DFT results

La3AlTe6 (Cmc21) / the study of doping limits (r²SCAN, against HSE06's band edges) / p-type doping limit relative to the valence band maximum: 0.18 eV / CBM energy minus n-type Fermi-level pinning energy: -0.03 eV
AlSiTe3 (P-31m) / the study of doping limits (r²SCAN+rVV10, against HSE06's band edges) / p-type doping limit relative to the valence band maximum: 0.05 eV / CBM energy minus n-type Fermi-level pinning energy: 0.02 eV
ordered Hg0.5Cd0.5O (P4_122, #91) / the study of doping limits (r²SCAN, against HSE06's band edges) / p-type doping limit relative to the valence band maximum: 0.93 eV / CBM energy minus n-type Fermi-level pinning energy: -0.92 eV / lower of the n-type and p-type doping limits: -0.92 eV
In8AlAs9 (I-4m2, #119) / the study of doping limits (r²SCAN+rVV10, against HSE06's band edges) / p-type doping limit relative to the valence band maximum: -0.44 eV / CBM energy minus n-type Fermi-level pinning energy: -1.02 eV
B-diniobium pentoxide (C2/c, #15) / the study of doping limits (r²SCAN, against HSE06's band edges) / p-type doping limit relative to the valence band maximum: 1.81 eV / CBM energy minus n-type Fermi-level pinning energy: -0.35 eV
ordered ZnTe0.25S0.75 (R3m, #160) / the study of doping limits (r²SCAN, against HSE06's band edges) / p-type doping limit relative to the valence band maximum: -1.06 eV / CBM energy minus n-type Fermi-level pinning energy: 0.11 eV
ordered Sr0.5Ca0.5Te0.5Se0.5 (R3m, #160) / the study of doping limits (r²SCAN+rVV10, against HSE06's band edges) / p-type doping limit relative to the valence band maximum: -0.53 eV / CBM energy minus n-type Fermi-level pinning energy: -1.24 eV / larger of the n-type and p-type doping limits: -0.53 eV
NaLiMg4Ga2Te8 (P-42m) / the study of doping limits (r²SCAN+rVV10, against HSE06's band edges) / p-type doping limit relative to the valence band maximum: 1.01 eV / CBM energy minus n-type Fermi-level pinning energy: 1.06 eV / lower of the n-type and p-type doping limits: 1.01 eV
w-aluminium nitride / the study of doping limits (r²SCAN, against HSE06's band edges) / p-type doping limit relative to the valence band maximum: 0.23 eV / CBM energy minus n-type Fermi-level pinning energy: -0.21 eV
Cu3AsS4 (Pmn2_1, #31) / the study of doping limits (r²SCAN, against HSE06's band edges) / p-type doping limit relative to the valence band maximum: -1.13 eV / CBM energy minus n-type Fermi-level pinning energy: 0.35 eV
BaNiO2 (Cmcm) / the study of doping limits (r²SCAN+rVV10, against HSE06's band edges) / p-type doping limit relative to the valence band maximum: -1.19 eV / CBM energy minus n-type Fermi-level pinning energy: 0.70 eV
CaSnSe2 (I41/amd) / the study of doping limits (r²SCAN+rVV10, against HSE06's band edges) / p-type doping limit relative to the valence band maximum: -0.98 eV / CBM energy minus n-type Fermi-level pinning energy: 0.69 eV